Simulation summary

We ran r²SCAN+rVV10 on AuGaPSr2 (P2_1/m) and found that its V_zz(Au) is 48.0 ×10²¹ V/m², its η_Q(Au) is 0.56, its magnitude of C_Q(Au) is 635 MHz and its highest-frequency Au NQR line is 334 MHz. We ran r2SCAN on Au2Mg5Pt (Pbam) and found that its V_zz(Pt) is -5.82 ×10²¹ V/m², its η_Q(Pt) is 0.07, its V_zz(Au) is 7.49 ×10²¹ V/m², its η_Q(Au) is 0.61, its magnitude of C_Q(Au) is 99.0 MHz and its highest-frequency Au NQR line is 52.5 MHz. When In2Ir2NiZnZr3 (Amm2) is calculated with r2SCAN, the V_zz(Ir) is 35.0 ×10²¹ V/m² and the η_Q(Ir) is 0.22. We ran r2SCAN on Au2La3Zn4 (C2/m) and found that its V_zz(Au) is 42.2 ×10²¹ V/m², its η_Q(Au) is 0.05, its magnitude of C_Q(Au) is 558 MHz and its highest-frequency Au NQR line is 279 MHz. When Sc2RhIrGa4 (Amm2) is calculated with r2SCAN, the V_zz(Ir) is 12.4 ×10²¹ V/m², the η_Q(Ir) is 0.51, the magnitude of C_Q(Ir) is 245 MHz and the highest-frequency Ir NQR line is 128 MHz. We ran r2SCAN on Au4SnSr (F-43m) and found that its V_zz(Au) is -23.0 ×10²¹ V/m², its η_Q(Au) is 0.00, its magnitude of C_Q(Au) is 304 MHz and its highest-frequency Au NQR line is 152 MHz. When IrNiSr6 (C2/m) is calculated with r²SCAN+rVV10, the V_zz(Ir) is 0.85 ×10²¹ V/m² and the η_Q(Ir) is 0.02. We ran r2SCAN on IrPdSi (Pnma) and found that its V_zz(Ir) is 2.71 ×10²¹ V/m², its η_Q(Ir) is 0.30, its magnitude of C_Q(Ir) is 53.4 MHz and its highest-frequency Ir NQR line is 27.1 MHz. When Pt2Rh3Y8 (Cmmm) is calculated with r2SCAN, the V_zz(Pt) is -7.95 ×10²¹ V/m² and the η_Q(Pt) is 0.04. We ran r2SCAN on BCrPt (Cmcm) and found that its V_zz(Pt) is -4.04 ×10²¹ V/m² and its η_Q(Pt) is 0.53. When Sr3Cu2IrO9 (P-3m1) is calculated with r2SCAN, the V_zz(Ir) is -0.38 ×10²¹ V/m² and the η_Q(Ir) is 0.00. We ran r2SCAN on GeHf2Ir (P2_1/m) and found that its V_zz(Ir) is 5.11 ×10²¹ V/m², its η_Q(Ir) is 0.00, its magnitude of C_Q(Ir) is 101 MHz and its highest-frequency Ir NQR line is 50.4 MHz.